Crystal; Space group; System; Functional; Result
gamma-Pb3V2O8; -; -; r²SCAN+rVV10; magnetic moment per atom 0.00 μ_B/atom
La1 Li1 Te2; R-3m, No. 166; temperature: 300; PET-OMat, anharmonic (SCPH), static frequency at 300 K (on a structure that the potential relaxed and DFT didn't); lowest static optical phonon frequency at Γ (SCPH, ML potential, 300 K) 79 cm⁻¹
Cu2 Li1; R-3m, No. 166; -; optB86b-vdW; average volume per atom 12.1 A^3/atom
Al1 Cl6 Cu1 Hg1; C2, No. 5; -; r²SCAN+D4; calculated bandgap energy 2.24 eV